We ran r2SCAN molecular dynamics on the recoil ejection of AlH from the surface of initially bare Al(111), then modified (added H: 10.9 per nm²) (kick along the outward normal to the group AlH as a whole, which has 3 Al-Al and 3 Al-H bonds to the surface and whose Al lies 1.58 Å below the highest atom, 0.83 nm² cell at 0 K) (remark: not checked against measurements) and found that its outward E_kin of AlH₄ after escape (estimate for 6.872 eV recoil) is 3.09 eV.